Simulation summary

With PET-MAD-S 1.6 (machine-learned potential), we obtain for Sr4Au6GaSi in Fmm2 (remark: doubtful: the cell and its end members may not have kept one structure) a mixing energy relative to Sr2Au3Ga and Sr2Au3Si in the Pmm2 structure of 1.319 meV/atom.